First-principles data

* Ni5Ge in Cmme: BEEF-vdW (remark: doubtful: it includes the strain energy of another functional's geometry) formation enthalpy -0.1 eV/atom
* HfRhPtIn (100) in I-4m2, 8.4 Å slab: GGA-PBEsol N(E) within ~0.2 eV of EF 0.618 states/eV per atom
* SrV2O6 (110) in C2/m, 13.4 Å slab: SCAN+rVV10 (remark: doubtful: it includes the strain energy of another functional's geometry) surface energy γ 0.7 J/m2
* NaLiZnSe2 (110) in C2/m, 7.6 Å slab: optB88-vdW IP 5.5 eV
* TaSiC2 (010) in Cm, 4.9 Å slab: SOGGA (remark: doubtful: it includes the strain energy of another functional's geometry) surface energy γ 2.1 J/m2
* LaPd4Sn2 (001) in P4_2/mnm, 10.6 Å slab: BEEF-vdW workfunction 4.2 eV
* W8Cr in I4/mmm, neutral V_W (14-fold site), W-rich environment, 27 atoms per supercell: HSE (remark: doubtful: it includes the strain energy of another functional's geometry) formation enthalpy 4.3 eV
* Ag2Al (110) in C2/c, 8.2 Å slab: TM (remark: doubtful: a label or description may not fit the structure that was computed) workfunction 4.3 eV